{"formula": "trigonal PtAlNi", "sg": "P3m1", "xc": "PBEsol+DMFT", "max. long-lived d moment (PM state) [μB]": 0.226, "instantaneous d-shell moment (maximum over sites) [μB]": 1.006, "ratio of the quasiparticle effective mass to the band mass": 1.372}